Simulation summary

At the ωB97M-V/SMD//B3LYP-D4 level, the aqueous cleavage of the Si-O bond of Si(OSi(OH)3)2(OH)-OSi(OH)3 (a cluster model of SiO2) by acid hydrolysis with H3O⁺ (3 extra explicit H2O, [etchant] = 1 M, direct, adduct-free alternative to the lowest pathway found) (remark: this method missed its lab check; probably too high, as the hydronium must stay beside the bond) shows a maximum Gibbs energy rise from the reactants or any minimum to a later transition state at 25 °C of 101.6 kJ/mol. At the ωB97M-V/SMD//B3LYP-D4 level, the second transition state in the aqueous cleavage of the Ga-O bond of GaF2(H2O)-OGa(OH)2(H2O) (a cluster model of Ga2O3) by H2O2 (keeping its O-O bond) (3 further explicit waters, etchant at 1 mol/L, a path on which the metal first binds the new group; at this point: Ga-O breaks) shows a Ga–O(leaving group) Wiberg bond index of 0.06, an IAO partial charge of the central Ga of 1.42 e and an IAO atomic charge on the departing O atom of -0.85 e. At the r2SCAN level, Sn solute atom in the [001]-tilt Σ5 (210) symmetric grain boundary of bcc Mo (solute concentration at the boundary of 1 atom/0.89 nm²) (remark: not checked against measurements) shows an energy change on moving the solute from a substitutional site in bulk Mo to the free-surface site where cleavage leaves it of -2.36 eV. At the ωB97M(2)//PBE0-D3(BJ) level, the gas-phase reaction Be(NEt2)2 → BeH(NEt2) + EtN=CHMe (remark: not checked against measurements; the saddle lies below the separated products) shows an enthalpy of activation at 298 K (one step) of 160.9 kJ/mol. At the rev-vdW-DF2 level, the elementary step CCCCC* + * → CCC* + C2* on Si-terminated NbSi2(10-12) (remark: the surface itself rearranges) shows a breaking C–C bond length in the transition state of 1.85 Å, a ν‡ (magnitude of the imaginary frequency, fixed slab) of 414 cm⁻¹, a net QTAIM charge on the adsorbate in the transition state of -4.01 e and a ΔE_ZPE‡ for the forward reaction of -0.09 eV. At the rev-vdW-DF2 level, the elementary step MoOCl2* + * → MoOCl* + Cl* on tetragonal MoSi2(112) with Si termination (remark: this method missed its lab check) shows a transition-state energy relative to the adsorbed reactant of 0.14 eV. At the r2SCAN+rVV10//rev-vdW-DF2 level, the reaction Si(CH3)(N(C(CH3)(NCH3))(CH3))* → SiN(C(CH3)(NCH3))(CH3)* + CH3* on Ru(0001) (remark: not checked against measurements) shows a reaction energy E_rxn, non-interacting separate adsorbates of 0.25 eV. According to HSE06 (partly with r2SCAN force constants) + T-matrix and Boltzmann transport, Sn replacing B (Sn_B) in zinc blende boron nitride (defect charge +1, carrier-phonon scattering not included) (remark: the same calculation in r2SCAN missed its lab check on dopants that give free carriers; the defect's scattering is probably a little low; from a small supercell, whose images affect the defect strongly) has a κL at 300 K with 1 × 10¹⁷ defects/cm³ of 897 W/(m·K), a lattice thermal conductivity κL (300 K, 1e18 defects/cm³) of 854 W/(m·K), a lattice thermal conductivity (LTC) with 1 × 10^19 defects/cm^3 at T = 300 K of 689 W/(m·K), a lattice contribution to the thermal conductivity at 300 K with 1 × 10²⁰ defects per cm³ of 322 W/(m·K) and a lattice thermal conductivity at 300 K for a defect concentration of 1 × 10²¹ cm⁻³ of 82.0 W/(m·K). At the RPBE + dilute-defect thermodynamics level, a Ti antisite on the Al site (Ti_Al) in Al2Ti intermetallic (Cmmm) (site of multiplicity 4 and symmetry m2m, with the a axis shorter than b) (remark: not checked against measurements) shows an effective defect formation energy E_f,eff from the local Arrhenius slope of concentration at 300 °C, stoichiometric compound of 1.27 eV, an E_f^eff (300 °C, 0.2 at.% excess Al) of 2.34 eV and an E_f^eff (300 °C, 0.2 at.% excess Ti) of 0.19 eV. According to ωB97M-V//ωB97X-D3(BJ), the gas-phase dissociation InMe2(GeH3)⁻ → InMe(GeH3)⁻ + CH3 (remark: not checked against measurements) has an energy of dissociation at 0 K of 1.64 eV. According to ωB97M-V//ωB97X-D3(BJ), gaseous ZrCl4(OMe2) (name: tetrachloro(dimethyl ether)zirconium) has a ΔE_relax (cation, neutral geometry → cation geometry) of -1.16 eV and an E(anion, optimized) − E(anion, neutral geometry) of -0.45 eV. At the PBE0-D3(BJ) on r2SCAN+rVV10 geometries level, the reaction P-O + HCl → P-Cl + H-O of one molecule with one P-O bond in P-doped silica glass (PSG, atomic P/Si = 1/8, Si32P4O74 supercell) (P–O scission at a site chosen as representative, 1.57 Å bond, target P bound to 4 O, leaving-group O shared by 1 P and 1 Si with a bridging angle of 122°) (remark: barely checked against measurements; the glass is a bond-switching model; probably about 0.2 eV too low, to judge by coupled cluster on molecules) shows a saddle-point energy (isolated molecule + pristine glass taken as zero) of 2.26 eV and an ETS − E(lowest state of the molecule beside the bond) of 2.71 eV.